Simulation summary

1. 4H-silicon carbide, Mo_Si, 4H, Si(k) site, charge state +1, 1 unpaired electron, free-carrier scattering neglected, defect concentration 1×10²⁰ cm⁻³, directionally averaged: PBEsol (partly with r²SCAN force constants) + T-matrix and Boltzmann transport (remark: the same calculation in r2SCAN missed its lab check on dopants that give free carriers; the defect's scattering is probably a little low; leaves out scattering by the defect's spin or reorientation; rough, as its electronic state depends on the k-points; the force constants are rough; sensitive to a small gap between the defect's levels) phonon thermal conductivity at 200 K 228 W/(m·K), phonon thermal conductivity at 400 K 112 W/(m·K), phonon thermal conductivity at 600 K 78.2 W/(m·K)
2. cubic indium(III) oxide, Ca_In, 1 × 10²⁰ cm⁻³ defects in the +1 charge state on C2 indium sites, excluding phonon scattering by free carriers: PBEsol (partly with r²SCAN force constants) + T-matrix and Boltzmann transport (remark: the same calculation in r2SCAN missed its lab check on dopants that give free carriers; the defect's scattering is probably a little low) phonon thermal conductivity at 200 K 16.5 W/(m·K), phonon thermal conductivity at 400 K 8.08 W/(m·K), phonon thermal conductivity at 600 K 5.59 W/(m·K)